At the r²SCAN+U level, Fe3OF5 (space group No. 12) shows an energy above hull of 14 meV/atom and a density of 4.37 g/cm³.

At the r²SCAN+rVV10 shifted to the HSE06 gap level, HoBr2Cl (space group No. 12) shows a refractive index at long wavelengths of 1.82, an electronic permittivity of 3.31, a refractive index at 589 nm of 1.86, a birefringence at long wavelengths of 0.050, a birefringence at 589 nm of 0.056 and a Abbe number of 31.

According to r2SCAN, BaNd2Sc2O7 (space group P42/mnm) has an electron mass (in the ab plane) of 0.56 m_e and an electron mass (along c) of 16 m_e.

At the r²SCAN+rVV10 level, BaAgTe2S4 (space group I-42m) shows a states at the Fermi level per eV per atom of its element (Ag 4d) of 0.059, a states at the Fermi level per eV per atom of its element (Ba 5d) of 0.020, a states at the Fermi level per eV per atom of its element (Te 5s) of 0.024, a states at the Fermi level per eV per atom of its element (Te 5p) of 0.60 and a states at the Fermi level per eV per atom of its element (S 3p) of 0.18.

At the r²SCAN+rVV10 level, Na2MnNpTe4 (space group P2/m) shows an electrons per atom (filled shells, Mn 3d) of 5.3, a band centre from the Fermi level (filled shells, Mn 3d) of -3.47 eV, an electrons per atom (filled shells, Np 6d) of 2.2, an electrons per atom (filled shells, Np 5f) of 4.1, a band centre from the Fermi level (filled shells, Np 5f) of -0.84 eV and an electrons per atom (filled shells, Te 5s) of 1.8.

According to HSE06, LaScAg2Sn2 (space group No. 156) has a computed band gap with spin-orbit coupling of 0.00 eV.

According to r²SCAN shifted to the HSE06 gap, K2In2SnO6 (space group No. 12) has a refractive index at 589 nm (perpendicular to the ab plane) of 1.77, a refractive index at 589 nm (along b) of 1.86 and a refractive index at 589 nm (along a) of 1.86.

According to r²SCAN + SOC, K3PH6 (space group Cmc21) has a valence spin splitting of 0.00 meV and a conduction spin splitting of 0.00 meV.

According to r2SCAN, Sc6GeAs2Se3 (space group No. 12) has a formation energy of -1.66 eV/atom.

According to HSE06, KNaZnO2 (space group No. 15) has a computed band gap of 3.45 eV.

According to r2SCAN, Mg5ZnIn8 (space group I-4) has a density of 5.47 g/cm³.

According to r²SCAN+rVV10, C5H6N2OS (space group No. 14) has an energy above hull of 137 meV/atom, a cohesive energy of 4.78 eV/atom and a density of 1.59 g/cm³.